DFT results

Calculations on palladium on the platinum site in intermetallic PtCuAl [P-3m1, trigonal] (1 in every 12 substituted) with MACE-MPA-0 (machine-learned potential) yield an energy of substitution of 0.24 eV.
With HSE06, we obtain for intermetallic VPd7 [I4/mmm, tetragonal] an electronic density of states near the Fermi level (within about 0.2 eV) of 0.466 states/eV per atom.